Crystal & Symmetry & Case & Theory & Result \\
\hline
cubic Ir2CuAl & #225 & - & r2SCAN+D3(BJ) & density of states within about 0.2 eV of the Fermi level 0.888 states/eV per atom; mean Fermi velocity 4.090 10⁵ m/s \\
tetragonal ordered AlAs0.8Sb0.2 & #119 & - & PET-MAD-S 1.6 (machine-learned potential) & formation energy -0.52 eV/atom \\
tetragonal B2NP & #115 & -1.2% (110) biaxial strain & HSE06 & calculated band gap 2.06 eV \\
rhombohedral ordered In1.5Ga0.5Te3 & #146 & - & HSE06 & volume 31.1 Å³/atom \\